crystal & case & theory & remark & result \\
\hline
H₃PO₄-aided aqueous reaction of water with the SiGe model cluster SiH(OH)₂-GeH₃ that breaks the Si–Ge bond & associative attack at 1 molar etchant, with 3 more water molecules included explicitly & ωB97M-V/C-PCM//B3LYP-D4 & this method missed its lab check; in ωB97M-V/SMD it lies below a neighboring minimum, so is no barrier from that side & Gibbs free energy of the first transition state (Si-O bond formation and H transfer) relative to the separated reactants at 25 °C 82.5 kJ/mol; ΔG(TS3, H transfer) vs. separated reactants at 25 °C 55.1 kJ/mol \\
Si-Si cleavage reaction between F⁻(aq) and the SiF₃-SiH₂F cluster model of silicon & associative attack at 1 molar etchant, with 3 more water molecules included explicitly & ωB97M-V/C-PCM//B3LYP-D4 & this method missed its lab check; no saddle was found, so a constrained structure stands in for it & free energy of the Si–F bond-forming transition state TS1 relative to the isolated reactants at 25 °C 25.6 kJ/mol; ΔG(TS3) vs. separated reactants, Si–Si bond breaking, T = 25 °C 32.3 kJ/mol \\
reaction of OH⁻ with SiF₃-C₆H₅ in water that breaks the Si-C bond (cluster model of an as-made or post-plasma low-k film) & associative attack at 1 molar etchant, with 3 more water molecules included explicitly & ωB97M-V/C-PCM//B3LYP-D4 & this method missed its lab check; no saddle was found, so a constrained structure stands in for it & Gibbs free energy of the first transition state (Si-O bond formation and H transfer) relative to the separated reactants at 25 °C 41.0 kJ/mol \\
the aqueous oxidation of the Cd-S bond of Cd(OH)(H2O)2-SH (a cluster model of CdS) by Br2 & 3 further explicit waters, etchant at 1 mol/L, multistep oxidation & PBE0-D3(BJ)/SMD//B3LYP-D4 & this method missed its lab check; no saddle was found, so a constrained structure stands in for it; includes the metal's uptake of water; the metal may hold too few waters & free energy of the S–Br bond-forming transition state TS1 relative to the isolated reactants at 25 °C 5.4 kJ/mol \\
aqueous HF attack on the In-O bond joining In(OH)₂(H₂O) and OZn(OH)(H₂O)₂ in a cluster model of an In/Ga/Zn/Sn oxide like IGZO or ITO & 3 additional explicit waters, etchant concentration 1 mol/L, via initial coordination of the entering group to the metal & r²SCAN-D4/SMD//B3LYP-D4 & this method missed its lab check; includes the metal's uptake of water; the metal may hold too few waters; forms with a further bridge, which can be much lower, were left out & free energy of the In–F bond-forming transition state TS1 relative to the isolated reactants at 25 °C -29.9 kJ/mol; Gibbs energy with respect to the infinitely separated reactants of the intermediate with the bond intact and a new group other than water coordinated to the metal at 25 °C -54.8 kJ/mol; Gibbs free energy of TS2 (In–O bond cleavage) relative to the separated reactants at 25 °C -22.7 kJ/mol; ΔG_PC relative to isolated reactants (T = 25 °C) -39.1 kJ/mol \\
Zn-O bond cleavage of the Zn(OH)(H₂O)₂-OZn(OH)(H₂O)₂ cluster for an oxide of In, Ga, Zn or Sn such as IGZO or ITO, by oxalic acid in aqueous solution & 3 additional explicit waters, etchant concentration 1 mol/L, via initial coordination of the entering group to the metal & r²SCAN-D4/SMD//B3LYP-D4 & this method missed its lab check; includes the metal's uptake of water; the metal may hold too few waters; forms with a further bridge, which can be much lower, were left out & free energy of the Zn–O bond-forming transition state TS1 relative to the isolated reactants at 25 °C -78.5 kJ/mol \\
the aqueous cleavage of the Si-O bond of Si(GeH3)3-OH (a cluster model of SiGe) by HF & 3 further explicit waters, etchant at 1 mol/L, associative path & LC-ωPBE-D3(BJ)/SMD//B3LYP-D4 & this method missed its lab check; in ωB97M-V/SMD it lies below a neighboring minimum, so is no barrier from that side & free energy of activation from the separated reactants to the first transition state at 25 °C (Si–F bond formation with 2 hydrogen transfers) 61.0 kJ/mol \\
wet-etch reaction in which aqueous OH⁻ breaks the Si-Si bond of silicon modeled as a SiF₃-SiH₂SiH₃ cluster & associative attack at 1 molar etchant, with 3 more water molecules included explicitly & DLPNO-CCSD(T)/CBS//B3LYP-D4 plus ωB97M-V/SMD solvation & this method missed its lab check; no saddle was found, so a constrained structure stands in for it & free energy of the Si–O bond-forming transition state TS1 relative to the isolated reactants at 25 °C 49.4 kJ/mol \\
reaction of the NH₂O⁻ anion with Ge(SiH₃)₃–SiH₃ (model compound for SiGe) that cleaves the Ge–Si linkage in water & adduct-free direct pathway, 1 M etchant, 3 added explicit waters & PBE0-D3(BJ)/SMD//B3LYP-D4 & this method missed its lab check; no saddle was found, so a constrained structure stands in for it & ΔG‡ of the first step (concerted Ge–O formation and Ge–Si cleavage) measured from the separated reactants at 25 °C 152.2 kJ/mol \\
breaking of the Si-N bond by HF₂⁻(aq) in SiN_x modeled as the cluster SiF₃-NHSiH₃ & associative attack at 1 molar etchant, with 4 more water molecules included explicitly & PBE0-D3(BJ)/SMD//B3LYP-D4 & this method missed its lab check; in ωB97M-V/SMD it lies below a neighboring minimum, so is no barrier from that side & Gibbs free energy of the first transition state (Si-F bond formation and H transfer) relative to the separated reactants at 25 °C 28.4 kJ/mol; Gibbs energy ΔG of transition state 2 (transfer of hydrogen) relative to the infinitely separated reactants at 25 °C -3.4 kJ/mol; ΔG(TS3, Si–O formation) vs. separated reactants at 25 °C -5.3 kJ/mol \\
Nb-O bond breaking by HF(aq) plus H₃O⁺(aq) in Nb₂O₅ modeled as a NbO(OH)₂-ONbO(OH)₂ cluster & extra explicit H2O: 3, etchant: 1 mol/L, preassociated, pathway: metal binds incoming ligand first & LC-ωPBE-D3(BJ)/SMD//B3LYP-D4 & this method missed its lab check; includes the metal's uptake of water; the metal may hold too few waters; forms with a further bridge, which can be much lower, were left out & Gibbs free energy of the first transition state (Nb-F bond formation and H transfer) relative to the separated reactants at 25 °C -25.5 kJ/mol; Gibbs energy with respect to the infinitely separated reactants of the intermediate with the bond intact and a new group other than water coordinated to the metal at 25 °C -85.5 kJ/mol; Gibbs free energy of TS2 (Nb–O bond cleavage) relative to the separated reactants at 25 °C -50.1 kJ/mol; ΔG_PC relative to isolated reactants (T = 25 °C) -72.5 kJ/mol \\
the aqueous cleavage of the Si-O bond of Si(OH)3-OSi(CH3)3 (a cluster model of a silylated oxide or low-k film) by H3PO4 & 3 further explicit waters, etchant at 1 mol/L, associative path & PBE0-D3(BJ)/SMD//B3LYP-D4 & this method missed its lab check; in ωB97M-V/SMD it lies below a neighboring minimum, so is no barrier from that side & free energy of the Si–O bond-forming transition state TS1 relative to the isolated reactants at 25 °C 64.8 kJ/mol; ΔG of TS5 (Si–O cleavage) vs. separated reactants at 25 °C 70.8 kJ/mol \\